Crystal  Space group  System  Theory  Remark  Surface energy [J/m²]
Lu8O24VY7  P-3m1  (110)-oriented surface  r2SCAN  may be polar  1.1
AuCa2Pd3Si4  P-4m2  (112)-oriented surface  r2SCAN  -  1.1